Calculated properties

crystal & case & method & remark & result \\
\hline
amorphous In-Ga-Zn-O (In:Ga:Zn = 3:1:1) & 14 Zn atoms, defect-free, quenched sample 6 & HSE06 on r2SCAN geometries & such values missed their lab check; a learned potential made the glass & mean size of the quadrupole coupling C_Q of ⁶⁷Zn (over all) 21.6 MHz; mean size of the quadrupole coupling C_Q of ⁶⁷Zn (over the 11 bonded to 4 O) 19.3 MHz \\
amorphous Ga-Zn oxide (Ga:Zn = 1:5) & 60 Zn atoms, defect-free, quenched sample 5 & DFT (r2SCAN) & such values missed their lab check; a learned potential made the glass & mean size of the quadrupole coupling C_Q of ⁶⁷Zn (over all) 23.2 MHz; mean size of the quadrupole coupling C_Q of ⁶⁷Zn (over the 52 bonded to 4 O) 22.8 MHz; mean size of the quadrupole coupling C_Q of ⁶⁷Zn (over the 6 bonded to 5 O) 18.7 MHz \\